Computed values

Compound  System  Functional  Remark  Result
stack of two identically oriented WS₂ monolayers gliding from the AbA BcB to the AbA CaC arrangement  compressive normal stress of 1 GPa across the layers, letters run bottom to top, capital letters denote anions  rev-vdW-DF2  not checked against measurements  maximum interfacial shear stress between the sliding layers 676 MPa
bilayer of GaSe-type Ga2SeTe (Se-Ga-Ga-Te from the bottom) on ZrSe2 sliding from AbC AbbA to AbC BccB stacking  stacking notation starts at the bottom, capitals mark anions, common in-plane lattice imposed on the layers  r2SCAN+rVV10  not checked against measurements; the shear stress is rough  peak interlayer shear stress (out of AbC AbbA stacking) 397 MPa
parallel bilayer of WSi2N4 on MoSi2N4 sliding from AbBcBbA BcCaCcB to AbBcBbA CaAbAaC stacking  stacking notation starts at the bottom, capitals mark anions, common in-plane lattice imposed on the layers  rev-vdW-DF2  not checked against measurements  peak interlayer shear stress (out of AbBcBbA CaAbAaC stacking) 470 MPa
WSSe bilayer on the AbA BcB-to-AbA CaC sliding path, upper layer Se-W-S and lower layer S-W-Se (bottom to top)  compressive normal stress of 2 GPa across the layers, letters run bottom to top, capital letters denote anions  r2SCAN+rVV10  not checked against measurements  maximum interfacial shear stress between the sliding layers 693 MPa; single-layer 2D elastic constant C11 145.4 N/m; single-layer 2D elastic constant C12 30.0 N/m
SnSSe on ZrS₂ with the S plane at the interface (S-Sn-Se upward), sliding from AbC AbC to AbC BcA stacking  stacking notation starts at the bottom, capitals mark anions, common in-plane lattice imposed on the layers  DFT (LDA)  not checked against measurements  maximum interlayer shear stress for sliding out of AbC AbC stacking 520 MPa
two α-In₂Se₃-type In₂S₃ layers, the upper one fourfold side down and the lower one fourfold side up, sliding from AcBbA BcCaB to AcBbA CaAbC stacking  stacking order: bottom → top, anions: uppercase  optB86b-vdW  not checked against measurements; a layer's own planes slip at some shifts, so it may keep its form only by symmetry  maximum interfacial shear stress between the sliding layers 340 MPa
a bilayer of MoSiGeN4 (N-Si-N-Mo-N-Ge-N from the bottom) on MoSi2N4 sliding from AbBcBbA BaAcAaB to AbBcBbA CbBaBbC stacking  sites lettered from the bottom, anions in capitals, strained to a common lattice  DFT (LDA)  not checked against measurements  peak interlayer shear stress (out of AbBcBbA BaAcAaB stacking) 1258 MPa